Calculated properties

DFT (r2SCAN) gives ZnS (wurtzite), Mg content 16.7% of cation sites (fully relaxed, one Zn40Mg8S48 SQS, uniform switching through the layered hexagonal (P6_3/mmc) structure) a half of the polarisation reversal 2P_s along the c-axis of 62.0 μC/cm2.